With OFR2, we obtain for Hf<sub>6</sub>PtAl<sub>2</sub> (P-62m, no. 189) a theoretical VBM–CBM gap of 0.00 eV.
Calculations on MgPdAgIn (F-43m, no. 216) with AM05 yield a theoretical VBM–CBM gap of 0.00 eV.
With LC-ωPBE+SOC, we obtain for ordered Sn<sub>0.125</sub>Si<sub>0.875</sub>C (R3m, no. 160) a theoretical VBM–CBM gap of 6.17 eV.
Calculations on ordered InP<sub>0.25</sub>As<sub>0.75</sub> (Pmm2, no. 25) with HSE06 yield a theoretical VBM–CBM gap of 0.62 eV.
Calculations on ordered Mg<sub>0.25</sub>Cd<sub>0.75</sub>S<sub>0.75</sub>Te<sub>0.25</sub> (Pmn2<sub>1</sub>, no. 31) with HSE06 yield a theoretical VBM–CBM gap of 2.35 eV.
Calculations on NiAs-type TiS (biaxially strained by -1.6% in the (10-10) plane) with HISS yield a theoretical VBM–CBM gap of 0.00 eV.
With r2SCAN+D3(BJ), we obtain for 1T-HfTe2 (P-3m1) (at 0.5 GPa) a theoretical VBM–CBM gap of 0.00 eV.
With HSE06, we obtain for ordered Cd<sub>0.5</sub>Hg<sub>0.5</sub>S (I-42d, no. 122) (biaxially strained by +0.5% in the (100) plane) a theoretical VBM–CBM gap of 1.19 eV.
With PBEsol, we obtain for KTaSe2 (P-6m2) a theoretical VBM–CBM gap of 0.55 eV.
Experiment gives unstrained ScN (Fm-3m) a band gap of 0.9 eV. With HSE06, we obtain for rock-salt ScN (Fm-3m, no. 225) (+3% biaxial strain in (110), no Poisson relaxation) a theoretical VBM–CBM gap of 0.89 eV.
With HISS, we obtain for MgY<sub>2</sub>HfO<sub>6</sub> (R-3, no. 148) a theoretical VBM–CBM gap of 6.94 eV.
With HSE06+D3(BJ), we obtain for AgAuBr<sub>2</sub>Cl<sub>2</sub> (P-1, no. 2) (biaxially strained by -1.5% in the (001) plane) a theoretical VBM–CBM gap of 1.40 eV.
With optPBE-vdW, we obtain for Zr<sub>2</sub>PSeS (P2/m, no. 10) a theoretical VBM–CBM gap of 0.00 eV.
Calculations on TaCuAg2Te4 (No. 111) with r2SCAN+D3(BJ)-ATM yield a theoretical VBM–CBM gap of 1.32 eV.
Calculations on Ca6S5Se (C2/m) (-3% uniaxial strain along [100], other dimensions held) with GW (G0W0 from PBEsol) yield a theoretical VBM–CBM gap of 3.72 eV.
With HSE06, we obtain for B<sub>2</sub>AsSb (P-4m2, no. 115) (-0.75% [001] uniaxial strain) a theoretical VBM–CBM gap of 1.39 eV.